| crystal | space group | method | calculated band gap [eV] | experiment |
|---|---|---|---|---|
| vanadium pentoxide (V2O5) | No. 62 | r²SCAN | 1.92 | V2O5 (Pmmn): band gap = 2.2 eV |